Y2Ni4ZnAs3 in C222, Co substituting for Ni (site 2 of 3), 1 in 12
functional: MACE-MPA-0 (machine-learned potential)
substitution energy: 0.3 eV